## CuZnAl4 in I41/amd
DFT-r2SCAN results
3d orbital population per Cu atom (occupied states): 9.7
centre of gravity of the occupied Cu 3d states with respect to the Fermi energy: -4.54 eV
3d orbital population per Zn atom (occupied states): 9.9
centre of gravity of the occupied Zn 3d states with respect to the Fermi energy: -8.32 eV
3p orbital population per Al atom (occupied states): 2.4
centre of gravity of the occupied Al 3p states with respect to the Fermi energy: -3.78 eV

## BeIn2S4 in I-42m
DFT-r2SCAN results
5s orbital population per In atom (occupied states): 0.9
occupied In 5s band centre relative to the VBM: -5.61 eV
5p orbital population per In atom (occupied states): 1.5
3p orbital population per S atom (occupied states): 4.6
occupied S 3p band centre relative to the VBM: -1.95 eV

## TaAgTe4 in No. 2
r2SCAN+rVV10 results
5p orbital population per Te atom (occupied states): 4.2
centre of gravity of the occupied Te 5p states with respect to the Fermi energy: -3.25 eV

## SrPdGa2Si in Imm2
DFT-r2SCAN results
3p orbital population per Si atom (occupied states): 3.1
centre of gravity of the occupied Si 3p states with respect to the Fermi energy: -3.15 eV

## V2O5 in No. 1
r2SCAN+rVV10 results
3d orbital population per V atom (occupied states): 2.9
occupied V 3d band centre relative to the VBM: -3.08 eV
2p orbital population per O atom (occupied states): 4.7
occupied O 2p band centre relative to the VBM: -2.08 eV

## SrGe2Br6 in P21/c
r2SCAN+rVV10 results
4s orbital population per Ge atom (occupied states): 1.9
occupied Ge 4s band centre relative to the VBM: -6.12 eV
4p orbital population per Ge atom (occupied states): 1.7
4p orbital population per Br atom (occupied states): 5.4
occupied Br 4p band centre relative to the VBM: -2.23 eV

## C10H2F6 in P21/c
r2SCAN+rVV10 results
2p orbital population per C atom (occupied states): 2.3
occupied C 2p band centre relative to the VBM: -5.91 eV
1s orbital population per H atom (occupied states): 0.6
occupied H 1s band centre relative to the VBM: -6.65 eV
2p orbital population per F atom (occupied states): 5.1
occupied F 2p band centre relative to the VBM: -6.64 eV

## CeBaTl2F8 in No. 47
DFT-r2SCAN results
5d orbital population per Ce atom (occupied states): 1.1
occupied Ce 5d band centre relative to the VBM: -4.10 eV
4f orbital population per Ce atom (occupied states): 0.8
occupied Ce 4f band centre relative to the VBM: -2.77 eV
2p orbital population per F atom (occupied states): 5.6
occupied F 2p band centre relative to the VBM: -2.81 eV

## GaIrV4C2 in No. 187
DFT-r2SCAN results
3d orbital population per V atom (occupied states): 3.9
centre of gravity of the occupied V 3d states with respect to the Fermi energy: -2.81 eV
5d orbital population per Ir atom (occupied states): 7.9
centre of gravity of the occupied Ir 5d states with respect to the Fermi energy: -3.43 eV
4s orbital population per Ga atom (occupied states): 1.1
centre of gravity of the occupied Ga 4s states with respect to the Fermi energy: -6.70 eV

## Y2IrGa8 in P4/mmm
DFT-r2SCAN results
4d orbital population per Y atom (occupied states): 2.4
centre of gravity of the occupied Y 4d states with respect to the Fermi energy: -2.87 eV
5d orbital population per Ir atom (occupied states): 8.0
centre of gravity of the occupied Ir 5d states with respect to the Fermi energy: -3.46 eV
4s orbital population per Ga atom (occupied states): 1.1
centre of gravity of the occupied Ga 4s states with respect to the Fermi energy: -6.49 eV

## PtIrCa2Ge4 in No. 38
DFT-r2SCAN results
4p orbital population per Ge atom (occupied states): 3.0
centre of gravity of the occupied Ge 4p states with respect to the Fermi energy: -3.44 eV

## Zr3Fe8In in R3m
DFT-r2SCAN results
5p orbital population per In atom (occupied states): 2.7
centre of gravity of the occupied In 5p states with respect to the Fermi energy: -3.25 eV

## Cs3AcBi2Se6 in C2/m
r2SCAN+rVV10 results
5p orbital population per Cs atom (occupied states): 6.0
occupied Cs 5p band centre relative to the VBM: -8.08 eV
6s orbital population per Bi atom (occupied states): 2.0
occupied Bi 6s band centre relative to the VBM: -9.57 eV
6p orbital population per Bi atom (occupied states): 2.2
6d orbital population per Ac atom (occupied states): 1.8

## SnAlPb2S5 in No. 36
DFT-r2SCAN results
6s orbital population per Pb atom (occupied states): 1.9
centre of gravity of the occupied Pb 6s states with respect to the Fermi energy: -7.94 eV
6p orbital population per Pb atom (occupied states): 1.5
3p orbital population per Al atom (occupied states): 1.6
5s orbital population per Sn atom (occupied states): 1.6
centre of gravity of the occupied Sn 5s states with respect to the Fermi energy: -6.61 eV

## LiSn(CO3)(PO4) in P21/m
DFT-r2SCAN results
3p orbital population per P atom (occupied states): 1.0
occupied P 3p band centre relative to the VBM: -5.51 eV
2p orbital population per O atom (occupied states): 4.9
occupied O 2p band centre relative to the VBM: -2.99 eV

## Ga8Cu2Pd in No. 12
DFT-r2SCAN results
4d orbital population per Pd atom (occupied states): 9.2
centre of gravity of the occupied Pd 4d states with respect to the Fermi energy: -4.03 eV
3d orbital population per Cu atom (occupied states): 9.7
centre of gravity of the occupied Cu 3d states with respect to the Fermi energy: -3.83 eV
4s orbital population per Ga atom (occupied states): 1.2
centre of gravity of the occupied Ga 4s states with respect to the Fermi energy: -6.11 eV

## ThLiRbTe3 in No. 63
r2SCAN+rVV10 results
4p orbital population per Rb atom (occupied states): 6.0
occupied Rb 4p band centre relative to the VBM: -10.58 eV
6d orbital population per Th atom (occupied states): 2.4
5f orbital population per Th atom (occupied states): 0.6
occupied Th 5f band centre relative to the VBM: -0.66 eV
5s orbital population per Te atom (occupied states): 1.7

## C28H20Cl6FeN4 in No. 2
r2SCAN+rVV10 results
2p orbital population per N atom (occupied states): 3.4
occupied N 2p band centre relative to the VBM: -3.82 eV
1s orbital population per H atom (occupied states): 0.7
occupied H 1s band centre relative to the VBM: -6.77 eV
3d orbital population per Fe atom (occupied states): 6.7
occupied Fe 3d band centre relative to the VBM: -0.58 eV

## Ga2Ir2Ca in No. 139
DFT-r2SCAN results
5d orbital population per Ir atom (occupied states): 8.2
centre of gravity of the occupied Ir 5d states with respect to the Fermi energy: -2.92 eV
4s orbital population per Ga atom (occupied states): 1.2
centre of gravity of the occupied Ga 4s states with respect to the Fermi energy: -7.07 eV
4p orbital population per Ga atom (occupied states): 2.2
centre of gravity of the occupied Ga 4p states with respect to the Fermi energy: -3.89 eV

## Au3Nb2Ta4C3 in No. 15
DFT-r2SCAN results
2p orbital population per C atom (occupied states): 3.3
centre of gravity of the occupied C 2p states with respect to the Fermi energy: -4.97 eV

## Zn9Ag2Y in No. 166
DFT-r2SCAN results
4d orbital population per Y atom (occupied states): 2.9
centre of gravity of the occupied Y 4d states with respect to the Fermi energy: -2.67 eV
4d orbital population per Ag atom (occupied states): 9.9
centre of gravity of the occupied Ag 4d states with respect to the Fermi energy: -5.01 eV
3d orbital population per Zn atom (occupied states): 10
centre of gravity of the occupied Zn 3d states with respect to the Fermi energy: -7.99 eV

## C6H5BrN2O2 in No. 33
r2SCAN+rVV10 results
2p orbital population per C atom (occupied states): 2.7
occupied C 2p band centre relative to the VBM: -5.16 eV
1s orbital population per H atom (occupied states): 0.6
occupied H 1s band centre relative to the VBM: -6.61 eV
2p orbital population per O atom (occupied states): 4.4
occupied O 2p band centre relative to the VBM: -3.72 eV

## Pd4Mg9Y11 in No. 65
DFT-r2SCAN results
4d orbital population per Y atom (occupied states): 2.3
centre of gravity of the occupied Y 4d states with respect to the Fermi energy: -1.43 eV
4d orbital population per Pd atom (occupied states): 9.3
centre of gravity of the occupied Pd 4d states with respect to the Fermi energy: -3.55 eV

## Bi4In2YBa2 in No. 12
r2SCAN+rVV10 results
6s orbital population per Bi atom (occupied states): 1.7
centre of gravity of the occupied Bi 6s states with respect to the Fermi energy: -11.03 eV
6p orbital population per Bi atom (occupied states): 3.9
centre of gravity of the occupied Bi 6p states with respect to the Fermi energy: -2.44 eV

## AlPdBa in No. 198
DFT-r2SCAN results
5p orbital population per Ba atom (occupied states): 6.0
centre of gravity of the occupied Ba 5p states with respect to the Fermi energy: -13.89 eV
4d orbital population per Pd atom (occupied states): 9.5
centre of gravity of the occupied Pd 4d states with respect to the Fermi energy: -3.26 eV
3p orbital population per Al atom (occupied states): 2.4
centre of gravity of the occupied Al 3p states with respect to the Fermi energy: -1.84 eV

## Sc4AgZnAl2 in R-3m
DFT-r2SCAN results
3d orbital population per Sc atom (occupied states): 1.9
centre of gravity of the occupied Sc 3d states with respect to the Fermi energy: -1.70 eV
4d orbital population per Ag atom (occupied states): 9.7
centre of gravity of the occupied Ag 4d states with respect to the Fermi energy: -5.32 eV
3d orbital population per Zn atom (occupied states): 9.9
centre of gravity of the occupied Zn 3d states with respect to the Fermi energy: -7.36 eV

## Y6AsP2S3 in No. 12
DFT-r2SCAN results
4d orbital population per Y atom (occupied states): 2.0
4s orbital population per As atom (occupied states): 1.5
centre of gravity of the occupied As 4s states with respect to the Fermi energy: -11.46 eV
4p orbital population per As atom (occupied states): 3.9
centre of gravity of the occupied As 4p states with respect to the Fermi energy: -3.26 eV
3p orbital population per P atom (occupied states): 4.0

## C14H32Cl8Fe2N4O6 in No. 2
r2SCAN+rVV10 results
2p orbital population per N atom (occupied states): 3.3
occupied N 2p band centre relative to the VBM: -7.51 eV
1s orbital population per H atom (occupied states): 0.6
occupied H 1s band centre relative to the VBM: -5.89 eV
3d orbital population per Fe atom (occupied states): 5.8
occupied Fe 3d band centre relative to the VBM: -4.06 eV

## HgIn4As4Se in R3m
r2SCAN+rVV10 results
5d orbital population per Hg atom (occupied states): 9.9
centre of gravity of the occupied Hg 5d states with respect to the Fermi energy: -6.79 eV
5s orbital population per In atom (occupied states): 1.0
centre of gravity of the occupied In 5s states with respect to the Fermi energy: -5.96 eV
5p orbital population per In atom (occupied states): 1.7
4s orbital population per As atom (occupied states): 1.5

## Ga6IrY in No. 123
DFT-r2SCAN results
4d orbital population per Y atom (occupied states): 2.0
centre of gravity of the occupied Y 4d states with respect to the Fermi energy: -2.70 eV
5d orbital population per Ir atom (occupied states): 8.2
centre of gravity of the occupied Ir 5d states with respect to the Fermi energy: -3.04 eV
4s orbital population per Ga atom (occupied states): 1.0
centre of gravity of the occupied Ga 4s states with respect to the Fermi energy: -7.09 eV

## Fr3RhF6 in Fm-3m
DFT-r2SCAN results
4d orbital population per Rh atom (occupied states): 7.1
occupied Rh 4d band centre relative to the VBM: -1.66 eV
2p orbital population per F atom (occupied states): 5.7
occupied F 2p band centre relative to the VBM: -3.96 eV

## Ga2CoLa8 in No. 12
DFT-r2SCAN results
5d orbital population per La atom (occupied states): 2.3
centre of gravity of the occupied La 5d states with respect to the Fermi energy: -1.29 eV
4f orbital population per La atom (occupied states): 0.1
centre of gravity of the occupied La 4f states with respect to the Fermi energy: -0.91 eV
3d orbital population per Co atom (occupied states): 7.8
centre of gravity of the occupied Co 3d states with respect to the Fermi energy: -1.94 eV